Calculations on three-step thermal ALD of iridium on the Ir(111) surface with an Ir(hfacac)(CO)$_{2}$–O$_{2}$–NH$_{3}$ pulse sequence (doses: 10 Pa for 2 s then 100 Pa for 10 s then 100 Pa for 10 s, with 5 s purges, hfac: hexafluoroacetylacetonate) with a mean-field microkinetic model on r2SCAN+rVV10//rev-vdW-DF2 (worse than guessing on published processes) (remark: this model missed its lab check; the model has no sink for the precursor's carbon, so any that stays limits growth; self-limited growth; the cycles swing, perhaps falsely, and their mean is taken) yield a net Ir growth per cycle at 300 °C of 1.6 atoms/nm².